Simulation summary

Compound; Method; Remark; Result
a single Cu adatom on Cu(111) with a quarter monolayer of S; PBEsol; "not checked against measurements; the added element's arrangement is assumed"; lowest hopping diffusion barrier 0.525 eV
adsorbed Cu monomer on Ru(0001) with a quarter monolayer of Cu alloyed into the top layer; RPBE; "not checked against measurements; the added element's arrangement is assumed"; lowest hopping diffusion barrier 0.225 eV
lone Ru adatom on W(110) with 0.5 ML of O preadsorbed at threefold hollows in a (2×1) pattern; RPBE; "the same calculation in r2SCAN+rVV10 missed its lab check on barriers; the search for paths was incomplete; the adatom is metastable, as it's lower once it enters or rearranges the surface"; "lowest hopping diffusion barrier 1.015 eV; activation energy for surface diffusion by hopping, second-lowest-barrier direction 1.159 eV"
individual Cu adatom on Rh(111) in the presence of 0.25 ML of coadsorbed N; RPBE; "not checked against measurements; the added element's arrangement is assumed"; lowest hopping diffusion barrier 0.142 eV
isolated Cu adatom on Mo(110) with 25% Mn in the top layer; PBEsol; "not checked against measurements; the added element's arrangement is assumed"; lowest hopping diffusion barrier 0.409 eV
single W adatom on a pseudomorphic W overlayer one atomic layer thick on Ta(110); PBEsol; "not checked against measurements; the added element's arrangement is assumed"; lowest hopping diffusion barrier 1.208 eV
isolated Pd adatom on the bare TiN(100) surface; r2SCAN+rVV10; "this method missed its lab check on barriers; the program warned about an electronic state"; lowest hopping diffusion barrier 0.205 eV
Pt/graphene (single adatom); r2SCAN+rVV10; this method missed its lab check on barriers; lowest hopping diffusion barrier 0.176 eV
individual Mo adatom on Ir(111) in the presence of 0.25 ML of coadsorbed I; PBEsol; "not checked against measurements; the adatom is metastable, as it's lower once it enters or rearranges the surface; the added element's arrangement is assumed"; lowest hopping diffusion barrier 0.579 eV
a single Mo adatom on Co(10-10); RPBE; "the same calculation in r2SCAN+rVV10 missed its lab check on barriers; the saddle is unconfirmed; functionals disagree on its spin"; lowest hopping diffusion barrier 0.246 eV
Mo monomer on Ag(110); PBEsol; "the same calculation in r2SCAN+rVV10 missed its lab check on barriers; the adatom is metastable, as it's lower once it enters or rearranges the surface"; "lowest hopping diffusion barrier 0.191 eV; activation energy for surface diffusion by hopping, second-lowest-barrier direction 1.350 eV; energy barrier for the exchange mechanism with a surface atom 0.191 eV"